DFT results

Formula & System & Functional & Mass-weighted displacement ΔQ between the charge states (0/-1) [amu^½ Å] & Largest displacement of an atom between the charge states (0/-1) [Å] \\
\hline
4H-SiC & complex formed by a Sc-on-Si substitution and a vanadium-on-Si substitution, kk configuration on Si sites, total magnetic moment 0 μ_B for q = 0 and 1 μ_B for q = -1, metastable configuration for q = 0 & DFT-HSE06 & 0.60 & 0.07 \\